DFT results

| compound | symmetry | system | theory | remark | result |
|---|---|---|---|---|---|
| a-InGaZnO (In:Ga:Zn = 2:1:1) | - | O atom (bonded to 2 In and 1 Ga; 2.62 Å from the defect) at an O vacancy with one H 2.3 Å away (charge -1; as H on metal; the missing O was bonded to 1 In and 2 Ga; the metals nearest to the vacant site are Ga at 1.7 Å, In at 1.7 Å, Ga at 2.2 Å, Zn at 3.2 Å and In at 3.2 Å) | HSE06 on r²SCAN geometries | such values missed their lab check; a learned potential made the glass; it may ionize in a larger cell; metals trap two of the electrons, and in HSE06 such forms are almost never as stable as charge +1 | ¹⁷O quadrupolar coupling constant C_Q 5.59 MHz |
| amorphous SiO$_2$ with 4.1 F atoms/nm² | - | C atom (bonded to 2 H and 2 C) of intact adsorbed (3-aminopropyl)triethoxysilane, at a coverage of 0.69/nm² | HSE06 ΔSCF on r²SCAN+rVV10 geometries | not checked against measurements; one small patch, and a learned potential made the glass; the surface is metastable, as it has a lower form | core-level C 1s binding-energy shift (relative to C bonded to 2 H and 2 C in gaseous APTES) 0.54 eV |
| cubic indium oxide | - | molybdenum–zinc defect pair (MoIn–ZnIn), charge +2, on the In site with 6 O at 2.13 to 2.23 Å, atom: Zn with 4 O at 1.96 to 2.14 Å, part of the defect | PBEsol ΔSCF on r²SCAN geometries | such values missed their lab check, which had only other elements | Zn 2p XPS chemical shift vs. Zn on the In site (q = -1) 1.34 eV |
| gas-phase ligand exchange between MoF$_5$ and SiCl$_4$ to form MoClF$_4$ and SiCl$_3$F | - | - | ωB97M-V//ωB97X-D3(BJ) | not checked against measurements | ΔH‡ (298 K, doublet path, vs. separated reactants) 28.1 kJ/mol |
| V monomer on Al(100) | - | - | transition-state theory on RPBE with r²SCAN+rVV10's prefactor | the same calculation in r2SCAN+rVV10 missed its lab check on barriers | hop frequency per pathway in the easiest direction at 25 °C 0.15 s⁻¹; hop frequency per pathway in the easiest direction at 100 °C 77 s⁻¹; hop frequency per pathway in the easiest direction at 250 °C 94000 s⁻¹; hop frequency per pathway in the easiest direction at 400 °C 4.8e+06 s⁻¹ |
| Mn5 adsorbed on single-layer 1T-HfS$_2$ | - | non-reacted adsorption configuration | DFT (PBEsol) | the same calculation in r2SCAN+rVV10 missed its lab check; the flat form isn't level | energy of the heaped or upright form relative to the flat-lying form -0.11 eV |
| gas-phase ligand exchange Cu(dmap)2 + Zn(C2H5)2 → Cu(C2H5)(dmap) + Zn(C2H5)(dmap) | - | dmap: 1-dimethylamino-2-propoxide | PBE0-D3(BJ)//ωB97X-D3(BJ) | not checked against measurements | H(products) − H(reactants) at 298 K 41.7 kJ/mol |
| Nb(110) with 0.8 Br per nm² on its terrace | - | etch step *NbBr2 + *Br → NbBr3(g) (the Nb is an adatom, and takes Br from the terrace), 1.23 nm² cell | RPBE//r²SCAN+rVV10 | not checked against measurements; the open-shell product is less sure | reaction energy to the separated products 4.25 eV; ΔE$_{des}$ of the gaseous product 3.81 eV |
| cubic zinc telluride | - | interstitial iron (Fe$_\text{i}$) | DD-RSH-CAM | a lower state may be missing; the guest may have taken a host atom's site; this method missed its lab check | lowest stable defect charge state 0.00 e |
| bare (111)-oriented copper surface | - | N atom (in a molecule with no bond to the surface; bonded to H and 2 C) of intact adsorbed pyrrole, at a coverage of 1.14/nm² | PBEsol ΔSCF on r²SCAN+rVV10 geometries | its lab check passed, but had no case like this; a charge-transfer final state, so the main line may lie higher | N 1s core-level binding energy (CLBE, Fermi-level reference, aligned to one measured peak) 400.44 eV |
| GaAs(110) slab, initially bare, with H surface coverage of 11.8 atoms per square nanometre | - | 1.35 nm² slab cell | r²SCAN+rVV10 | a rebuilt layer, which a real surface needn't reach; this method missed its lab check on level shifts | valence band edge of the top half of the slab, referenced to the vacuum level -5.41 eV; local LUMO energy in the slab's upper half (vacuum level as zero) -3.63 eV |
| W(110) with no preadsorbed species | - | band of the C-C stretch of CH bonded to two C and W (mixed with the bend of CH bonded to two C and three W; the lower in wavenumber of 2 such; 2 modes per cell) at the reacting site after the step RuCp2 → Ru(C5H5)* + C5H5*, 1.1 nm² per periodic cell | rev-vdW-DF2 | not checked against measurements; the product may have lower forms | IR intensity per cell from the dynamic dipole normal to the surface 2.2 km/mol |
| decomposition of surface-bound CH$_2$CCHC to surface-bound CHCCHC and hydrogen adatom on Rh(100) | - | - | RPBE//rev-vdW-DF2 | - | E$_a$ from the adsorbed reactant 0.28 eV |
| amorphous In-Ga-O with In:Ga = 1:2 | - | O atom (bonded to 2 In and 2 Ga; 2.80 Å from the defect) at an O vacancy (charge +2; the missing O was bonded to 2 In and 1 Ga; nearest metals Ga at 2.0 Å, In at 2.1 Å, In at 2.5 Å, In at 3.0 Å and In at 3.2 Å) | HSE06 on r²SCAN geometries | such values missed their lab check; a learned potential made the glass | ¹⁷O quadrupolar coupling constant C_Q -2.43 MHz |
| GaN (gallium nitride) | P6$_3$mc, #186 | Ga-site Fe at a full basal ⟨a⟩ screw dislocation, Burgers vector 1/3⟨11-20⟩, line along ⟨11-20⟩, core structure: shuffle set, in the middle of a six-membered ring, one defect per 12.7 Å of line | dielectric-dependent r²SCAN hybrid on r²SCAN geometries | the same calculation in r2SCAN missed its lab check in Si | binding energy to the dislocation in charge state 0 (positive = attractive) 0.41 eV |
| SiHCl$_3$* → SiHCl$_2$* + Cl* over Si-terminated CoSi$_2$(111) in the presence of 6.3 CH$_2$CHCH$_2$ per nm² | - | slab cell with a surface area of 1.12 nm² | r²SCAN+rVV10//rev-vdW-DF2 | the same calculation in rev-vdW-DF2 missed its lab check on clean surfaces' barriers; the surface itself rearranges; the layer rearranges into a higher form than its reference, and a lower one may exist; an adsorbed state may be short-lived; the search may have missed a lower arrangement of the layer; the barrier may be too low, as DFT didn't follow the whole path | transition-state energy relative to the separately adsorbed products 2.17 eV |